Simulation summary

crystal & space group & system & functional & result \\
\hline
Ti2CrIr2CuGa2 & P-4m2 & - & PBEsol+DMFT & largest lasting moment of a d shell in the paramagnet 1.418 μB; largest instantaneous moment of a d shell 2.366 μB; mass enhancement of the quasiparticles 2.098 \\
Co$_{2}$PdGeSi$_{2}$ & No. 123 & at 12 gigapascals & PBEsol+DMFT & largest lasting moment of a d shell in the paramagnet 0.276 μB; largest instantaneous moment of a d shell 1.324 μB; mass enhancement of the quasiparticles 1.485 \\
PtMnO2 & R-3m & on the lattice of PtCoO2 & PBEsol+DMFT & largest lasting moment of a d shell in the paramagnet 2.787 μB; largest instantaneous moment of a d shell 3.022 μB \\
DyCoAl2 & Cmcm & - & PBEsol+DMFT & largest lasting moment of a d shell in the paramagnet 0.092 μB; largest instantaneous moment of a d shell 1.357 μB; mass enhancement of the quasiparticles 1.140 \\
ZrNbC2 & P-6m2 & at 5 GPa & PBEsol+DMFT & largest lasting moment of a d shell in the paramagnet 0.064 μB; largest instantaneous moment of a d shell 1.654 μB; mass enhancement of the quasiparticles 1.029 \\
ZnTiN$_{2}$ & No. 122 & - & PBEsol+DMFT & largest lasting moment of a d shell in the paramagnet 0.000 μB; largest instantaneous moment of a d shell 1.335 μB \\
MnNiSn & F-43m & - & PBEsol+DMFT & largest lasting moment of a d shell in the paramagnet 3.471 μB; largest instantaneous moment of a d shell 3.644 μB \\
CdMoIr$_{2}$ & No. 123 & - & PBEsol+DMFT & largest lasting moment of a d shell in the paramagnet 0.079 μB; largest instantaneous moment of a d shell 1.753 μB; mass enhancement of the quasiparticles 1.042 \\